| Compound | Symmetry | Case | Method | Remark | Result |
|---|---|---|---|---|---|
| In-Ga-Zn oxide (amorphous, 1:1:4 metal atomic ratio) | - | O atom (neighbours Zn at 1.88 Å (which has 4 O), Zn at 2.01 Å (4 O), In at 2.17 Å (4 O), In at 2.38 Å (4 O); 2.62 Å from the defect) at an O vacancy holding one H (charge -1; as H on metal; the missing O was bonded to 1 In, 1 Ga and 2 Zn; nearest metals Ga at 1.9 Å, Zn at 2.1 Å, In at 2.4 Å, Zn at 2.6 Å and In at 3.3 Å) | LAK on r2SCAN geometries | such values missed their lab check; a learned potential made the glass; it may ionize in a larger cell; metals trap two of the electrons, and in HSE06 such forms are almost never as stable as charge +1 | nuclear quadrupole coupling constant C_Q of ¹⁷O -1.94 MHz; asymmetry parameter η of the electric field gradient tensor 0.88 |
| a-Ga-Zn-O (cation ratio Ga:Zn = 2:1) | - | O atom (bonded to 3 Ga; 2.47 Å from the defect) at interstitial H (charge -1; as a hydroxyl; nearest metals Ga at 2.4 Å, Zn at 2.5 Å, Zn at 3.1 Å, Ga at 3.1 Å and Zn at 3.2 Å) | r2SCAN | such values missed their lab check; a learned potential made the glass; it may ionize in a larger cell; metals trap two of the electrons | nuclear quadrupole coupling constant C_Q of ¹⁷O 5.85 MHz; asymmetry parameter η of the electric field gradient tensor 0.43 |
| a free-standing (111) film of 6 cation layers cut from polar orthorhombic (Pca21) Hf0.5Zr0.5O2 | - | polar axis c, Hf and Zr in alternate planes, with 1 × (OH⁻ added on the positive face and H⁺ added on the negative face), doped with 1 Ge for Hf per 45 Å² cell, dopants in the outermost cation layer at the polarization's negative face | LDA on r2SCAN+rVV10 geometries | not checked against measurements; includes a lasting rearrangement of the host | energy of solution of germanium from rutile GeO2, forming monoclinic HfO2 0.544 eV per Ge |
| Si40O70 model of amorphous SiOₓ with x = 1.75 | - | reaction Si-Si + HCl → Si-Cl + H-Si of one molecule with one Si-Si bond, at one 2.3 Å bond picked for a low product, with the attacked Si bonded to 3 O and 1 Si, and the leaving Si to 3 O and 1 Si at angles of 110°, 110° and 111° to the bond | rev-vdW-DF2 on r2SCAN+rVV10 geometries | barely checked against measurements; the glass is a bond-switching model; other bonds change too; probably about 0.2 eV too low, to judge by coupled cluster on molecules; the highest of 2 saddles | energy of the transition state with respect to the separated reactants (free molecule and glass) 1.98 eV; ΔE‡ relative to the molecule's lowest minimum beside the bond 2.38 eV |
| gaseous W(C6H6) | - | name: (benzene)tungsten | G0W0@ωB97X-D3(BJ)//ωB97X-D3(BJ) | not checked against measurements; a ground state's spin is unsure | E_B of occupied level 1 (numbered from the HOMO, degenerate levels grouped) 6.1 eV; E_B of occupied level 2 (numbered from the HOMO, degenerate levels grouped) 6.9 eV; E_B of occupied level 3 (numbered from the HOMO, degenerate levels grouped) 7.5 eV; E_B of occupied level 4 (numbered from the HOMO, degenerate levels grouped) 7.6 eV; E_B of occupied level 5 (numbered from the HOMO, degenerate levels grouped) 10.9 eV; E_B of occupied level 6 (numbered from the HOMO, degenerate levels grouped) 12.7 eV |
| clean GaN(10-10) | - | band of the O-H stretch of weakly hydrogen-bonded OH bonded to Ga (one mode per cell) at the reacting site after the step H2O(g) → OH* + H* (at two bonded surface atoms (bare Ga and bare N)), 1.3 nm² cell | rev-vdW-DF2 | the product may have lower forms | mean bond length ⟨r⟩ of the stretching bonds 0.977 Å |
| single Hf adatom on the Pd(100) surface | - | - | transition-state theory on PBEsol | the same calculation in r2SCAN+rVV10 missed its lab check on barriers | Γ_hop per path in the easiest direction at 25 °C 3.7e-12 s⁻¹; Γ_hop per path in the easiest direction at 100 °C 2.2e-07 s⁻¹; Γ_hop per path in the easiest direction at 250 °C 0.063 s⁻¹; Γ_hop per path in the easiest direction at 400 °C 67 s⁻¹ |
| single V adatom on the Ir(111) surface | - | - | PBEsol | the same calculation in r2SCAN+rVV10 missed its lab check on metal adatoms | E_ad, free-atom reference (negative for exothermic adsorption) -6.076 eV |
| SiH3Cl adsorbate on CoSi2(111) (Si termination) precovered with acetylacetonate at 3.4 nm⁻² | - | 1.49 nm² cell, acac: acetylacetonate | rev-vdW-DF2 | this method missed its lab check on clean surfaces; the layer has a lower arrangement that the search missed; the clean surface's cell may differ in width | change in adsorption energy relative to the clean surface (positive = weaker binding) 0.06 eV |
| bare Mo(110) slab | - | C atom (bonded to H, 2 C and Ru; one of 4 alike) of intact adsorbed (2,4-dimethylpentadienyl)(ethylcyclopentadienyl)ruthenium, coverage 0.89 per nm² | r2SCAN+rVV10 | partly dissociated, with a bond stretched by over 18% | C-H bond distance 1.08 Å; minimum C–C bond length 1.40 Å; length of the longest carbon–carbon bond 1.42 Å; C-Ru bond distance 2.42 Å; height h above the top non-H atom of the adsorbate-free slab 4.1 Å |
| KNbO3 perovskite | - | (111) film at +2% biaxial strain, space group Cm, pseudocubic axes a ≤ b ≤ c, single domain at 0 K and fixed strain | r2SCAN+rVV10 with PBEsol's Born charges and ε∞ | this method missed its lab check | smallest principal static dielectric constant ε_s,min 19.6; middle principal value of the diagonalised static permittivity tensor 31.8; max. principal static k-value 35.6 |
| SiHCl3 on nickel-terminated δ-Ni2Si(100) (axes b < a < c) with a pre-existing chlorine coverage of 5.7 atoms per nm² | - | 1.05 nm² cell | r2SCAN+rVV10//rev-vdW-DF2 | the same calculation in rev-vdW-DF2 missed its lab check on clean surfaces | binding energy to the surface (negative if bound) -1.18 eV |
| OH/NH-terminated β-Si3N4(0001) with 6.0 OH nm⁻² and 6.0 NH nm⁻² | - | C atom (bonded to 3 H and C; one of 2 alike) of intact adsorbed AlMe2(OiPr), coverage 0.67 per nm² | PBEsol ΔSCF on r2SCAN+rVV10 geometries | its lab check passed, but had no case like this; the surface is metastable, as it has a lower form | BE(C 1s) relative to E_vac of the surface prior to adsorption (single-line experimental calibration) 289.96 eV |
| transition state in the aqueous cleavage of the Ge-Ge bond of Ge(GeH3)(OH)2-GeH3 (a cluster model of germanium) by water | - | 1 further explicit water, in pure water, direct path with no adduct; at this point: Ge-O forms, Ge-Ge breaks and H transfer | B3LYP-D4/C-PCM | - | Ge-Ge bond distance (bond to the leaving group) 3.323 Å; absolute value of the imaginary frequency 103 cm⁻¹; length of the partially formed Ge-O bond 1.947 Å; attack angle relative to the bond to the leaving group 73 degrees |
| aqueous conversion of [Sn(CH2N5)(CH3N5)(OH)] (distorted trigonal pyramidal, singlet, ligand bound by 2 ring N, protonated at ring N) to [Sn(CH2N5)2(H2O)2] (seesaw, singlet, ligand bound by 2 ring N) | - | balanced by liquid water; ligand, in any protonation state: 5-aminotetrazolate | r2SCAN-D4/SMD//B3LYP-D4 with no outer waters | not checked against measurements | ΔG° at 25 °C 15.9 kJ mol⁻¹ |
| alpha-aluminum oxide | #167 | Ir incorporated on the Al sublattice, charge +2, spin 1, about C1 symmetry, nucleus: O with 1 Ir at 1.87 Å and 3 Al at 1.92 to 2.12 Å, 1.87 Å from the atom with the most spin | r2SCAN on HSE06 geometries | in a test radical the isotropic part was over 25% off the all-electron value | isotropic hyperfine parameter a for ¹⁷O -17.1 MHz; anisotropic ¹⁷O hyperfine coupling constant b (A∥ = a + 2b) 10.5 MHz |
| Aurivillius-phase strontium bismuth tantalate | #36 | Hf incorporated on the Sr sublattice, with the pure elements as reservoirs | rev-vdW-DF2 with HSE06 band edges | not checked against measurements | midgap formation energy -1.53 eV; q minimizing the formation energy E_f(q) at E_F = E_g/2 above the VBM 2 e |
| SiO2(101) (α-cristobalite, 4.9 single silanols/nm²) | - | band of the O-H stretch of weakly hydrogen-bonded OH bonded to Si (3 modes per cell) at the reacting site after the step O-SiMe3* + Al2Me6 → O-Al2Me5* + SiMe4 (earlier: SiMe3(NMe2) binds at O-H and loses NMe2 as HNMe2), 1.6 nm² cell | r2SCAN+rVV10 | the product may have lower forms | mean bond length ⟨r⟩ of the stretching bonds 0.966 Å; longitudinal Cartesian force constant between the bonded atoms 47.7 eV/Å²; hydrogen-bond length from H to C or O 2.44 Å |
| transition state of the gas-phase silylation Pt(CH3)2(cod) + SiH2Cl2 → Pt(SiHCl2)(CH3)(cod) + CH4 | - | singlet path, step 1 of 2; cod: 1,5-cyclooctadiene | ωB97X-D3(BJ) | - | H-C bond distance (bond that forms during the reaction) 2.66 Å; MBO(H–C) for the bond formed during the reaction 0.00 |
| adsorbate-free Cu(100) surface | - | ordered monolayer of the phosphonic acid C11H23O3P (R-PO(OH)2 → RPO3H* + ½ H2, R = undec-10-enyl), 3.94 molecules per nm², 1 per cell | optB88-vdW on rev-vdW-DF2 geometries | this kind of calculation missed its lab check; such changes were mostly too negative; noisy by about 0.05 eV | ΔΦ -1.07 eV |
| monoclinic HfO2 | P21/c | Zr on Hf's site next to interstitial H, charge 0, spin 1/2, about C1 symmetry, nucleus: Hf with 7 O at 2.04 to 2.26 Å, 5.67 Å from the atom with the most spin | PBEsol on HSE06 geometries | this charge is never the stable one | N↑ − N↓ in the atom's Voronoi cell 0.007 electrons |
| the reaction Mo(CH3C(CH2)(CH3)N)((CH3)3CN)* → Mo((CH3)3CN)* + CH3C(CH2)(CH3)N* on Si-terminated Mo5Si3(110) | - | - | harmonic transition-state theory on optB88-vdW//rev-vdW-DF2 | the same calculation in rev-vdW-DF2 missed its lab check on barriers | log10 of the forward rate constant in s⁻¹ at 200 °C 1.4; log10 of the forward rate constant in s⁻¹ at 300 °C 3.5; log10 of the forward rate constant in s⁻¹ at 400 °C 4.9; log10 k_b (s⁻¹ per site, unit coverages) at 300 °C 7.1 |
| gallium- and gadolinium-codoped wurtzite AlN, with 4.17% and 4.17% of cation sites occupied, respectively | - | stress-free, one quasi-random Al44Ga2Gd2N48 cell | PBEsol | the same calculation in r2SCAN+rVV10 missed its lab check | kt² 7.5 % |
| initially clean InP(110) after adsorption of 16.3 O atoms per nm² | - | 1.47 nm² cell | r2SCAN+rVV10 | a rebuilt layer, which a real surface needn't reach | initial-state mean Bader charge of the surface phosphorus atoms that go on to bond 4 added O -0.82 e; avg. Bader partial charge, surface P carrying 4 added O, after modification 3.87 e |